Calculated properties

CuAgBi (space group P1) | r2SCAN+rVV10 | calculated density 9.90 g/cc | energy above the convex hull of competing phases 45 meV atom⁻¹ | atomisation energy per atom 3.24 eV/atom | total density of states (TDOS) at EF 0.26 per eV per atom
MoSbO5 (space group R-3m) | r2SCAN+rVV10 | calculated density 4.72 g/cc | energy above the convex hull of competing phases 259 meV atom⁻¹ | atomisation energy per atom 4.90 eV/atom | total density of states (TDOS) at EF 0.03 per eV per atom